amorphous In-Ga-Zn oxide (In:Ga:Zn = 2:1:3), O atom (neighbours Ga at 1.87 Å (which has 4 O), In at 2.15 Å (6 O), In at 2.19 Å (5 O), In at 2.62 Å (5 O); 2.85 Å from the defect) at interstitial H (charge -1; as H on metal; nearest metals In at 1.7 Å, Ga at 2.6 Å, Zn at 2.7 Å, Ga at 2.8 Å and Zn at 3.1 Å) by DFT (r2SCAN) (remark: such values missed their lab check; a learned potential made the glass; usually not the lowest form at this charge; includes a lasting rearrangement of the glass) => quadrupole coupling C_Q of ¹⁷O 3.86 MHz, field-gradient asymmetry η 0.17
InGaZnO4 in a low-density amorphous state at 4.75 g/cm³, O atom (bonded to 2 In and 2 Zn at 2.05 to 2.21 Å), sample 4, generated by quenching, no defect introduced by DFT (r2SCAN) (remark: such values missed their lab check; a learned potential made the glass) => quadrupole coupling C_Q of ¹⁷O 2.39 MHz, field-gradient asymmetry η 0.78